Calculations on KBiTe2 (#166) with DFT-HSE06 yield a V/N of 37 Å³ per atom.
Calculations on Ca4U2O9 (P-3c1) with DFT-r2SCAN yield a largest local moment of 0.88 μ_B and an energy change from FM to the most stable non-FM ordering of -1 meV per magnetic atom.
Calculations on Co3B (I-4) with DFT-r2SCAN yield a formation energy from the elements of -0.1 eV per atom.
Calculations on TaW2ReB4 (#25) with DFT-r2SCAN yield a V/N of 10 Å³ per atom.